Simulation summary

| crystal | symmetry | case | theory | result |
|---|---|---|---|---|
| ScGaAl2 | P4/mmm | wavelength: 633, thickness: 10 | DFT-PBE | smallest principal plasma frequency ħω_p 5.82 eV; reflectance at 633 nm 67 %; LSPR quality factor −ε′/ε″ (λ = 633 nm) 0.00; lightness index L* 87; CIE a* -3; b* value 3 |
| SrHgCl | P4/nmm | - | r²SCAN+rVV10 | smallest principal plasma frequency ħω_p 1.00 eV; solar absorptance α$_{s}$ (flat surface) 52 %; LSPR quality factor −ε′/ε″ (λ = 633 nm) 0.00; reflectance at 633 nm 40 % |
| MgCuGe | F-43m | - | DFT (r2SCAN) | smallest principal plasma frequency ħω_p 7.10 eV; solar absorptance α$_{s}$ (flat surface) 30 %; LSPR quality factor −ε′/ε″ (λ = 555 nm) 0.50; reflectance at 555 nm 32 %; luminous transmittance in daylight (10 nm film) 82 %; polarised reflectance contrast ΔR at 555 nm 0 points |